We ran DFT-PBE on Ga2Al3As5 [R3m] (-1.5% biaxial strain in the (10-10) plane) and found that its a is 4.072 Å, its c-axis length is 48.93 Å, its D_calc is 4.272 g/cm^3, its nearest-neighbor distance averaged over all atoms is 2.459 Å, its minimum first-shell distance around Al is 2.455 Å and its distance from aluminum to the furthest atom in its first coordination sphere is 2.479 Å.

When monoclinic RbTlBi2O4 [C2, monoclinic] (-2% strain applied along the [100] axis) is calculated with DFT-PBE, the a is 7.662 Å, the D_calc is 6.798 g/cm^3, the nearest-neighbor distance averaged over all atoms is 2.270 Å, the minimum first-shell distance around O is 2.107 Å, the distance from oxygen to the furthest atom in its first coordination sphere is 2.312 Å and the average transverse strain is 1.003 %.

We ran DFT-PBE on tetragonal Pb2SnTiO6 [P4/mmm, tetragonal] and found that its a is 5.709 Å, its c-axis length is 4.065 Å, its D_calc is 8.485 g/cm^3 and its nearest-neighbor distance averaged over all atoms is 2.164 Å.

We ran DFT-PBE on tetragonal TaSbO5 [I4mm, tetragonal] (at p = 5 GPa) and found that its a is 5.297 Å, its c-axis length is 9.006 Å, its D_calc is 5.030 g/cm^3, its nearest-neighbor distance averaged over all atoms is 1.885 Å, its minimum first-shell distance around Ta is 1.841 Å and its distance from tantalum to the furthest atom in its first coordination sphere is 1.920 Å.